AlCe₂Ru₂(010) surface (Cmce, No. 64), 9.9 Å thin film; r2SCAN+SOC; electronic density of states near the Fermi level (within about 0.2 eV) 2.304 states/eV per atom